Calculated properties

| Crystal | Symmetry | System | Theory | Remark | Result |
|---|---|---|---|---|---|
| SrRuPF | P4/nmm | (100)-oriented surface, 4.0 Å film | DFT (PBEsol) | doubtful: the gap is so narrow that the bands may be crossed or inverted | theoretical minimum direct band gap 0.134 eV |
| LaCu2InO4 | P-3m1 | (11-20)-oriented surface, 7.2 Å film | DFT (PBEsol) | - | E_surf 0.57 J/m² |
| BeCdHg2Te4 | I-4 | - | DFT (PBEsol) | - | hole eff. mass (directional harmonic avg.) 0.106 m_e; G_Hill 18.35 GPa; Young's modulus E in the Hill approximation 48.57 GPa; max. Γ phonon freq. (computed cell) 432.6 cm⁻¹; mixing enthalpy with respect to I-42m BeCd3Te4 and I-42m BeHg3Te4 1.064 meV/atom; Poisson's ratio (Hill) 0.323 |
| Mn2Al3Si2 | Cm | (010) surface, 7.5 Å film | r2SCAN meta-GGA | doubtful | magnetic moment per atom 0.20 Bohr magnetons per atom |
| Cu2NiIn | Cmcm | - | DFT (PBEsol) | - | E_f -0.07 eV/atom |
| Y6CoCu5 | C2/m | point defect Au_Cu (site 2 of 3), 1 in 10 | AM05 | doubtful: it includes the strain energy of another functional's geometry | substitution energy -1.20 eV |
| HfNiGe | Pnma | (100)-oriented surface, 6.4 Å film | DFT (PBEsol) | - | WF 4.56 eV |
| WMo3S6Te2 | Pm | neutral point defect H_i, 24-atom cell, from the pure elements | HSE06 hybrid DFT | doubtful: it includes the strain energy of another functional's geometry | formation energy 1.51 eV |
| Ru9Ir7 | P3m1 | Au substituting for Ru (site 8 of 9), 11.1% Au | TPSS | - | electronic density of states near the Fermi level (within about 0.4 eV) 0.918 states/eV per atom |
| perovskite NaFeF3 | - | (100)-oriented surface, 5.7 Å film | DFT (PBEsol) | - | valence band maximum below the vacuum level 3.69 eV |
| ScZnIn2 | Cmcm | - | r2SCAN meta-GGA | - | E_f -0.33 eV/atom |
| TiSiO4 | P-421m | (100)-oriented surface, 4.4 Å film | PBEsol+DMFT | - | largest long-lived d-shell local moment in the paramagnetic state 0.000 Bohr magnetons; maximum instantaneous local moment of a d shell 1.186 Bohr magnetons |